DFT results

With DFT (PBEsol), we obtain for Heusler Co2FeSi (+2.25% biaxial strain in the (001) plane) a cell volume per atom of 10.8 Å³ per atom.